Computed values

With r2SCAN+rVV10, we obtain for one HCl molecule on free-standing monolayer h-BN with a six-atom hole (one ring) whose 6 rim atoms each carry one H (at the transition state for passing through) a Cl-H bond length in the molecule of 1.288 Å, a hole enlargement (displacement away from the guest in the sheet plane, averaged over the nearest atoms) of 0.18 angstrom, a largest atomic shift in the 2D host lattice of 1.53 angstrom, an E_def(sheet) of 1.18 eV and a total spin moment Ms of 0.00 Bohr magnetons.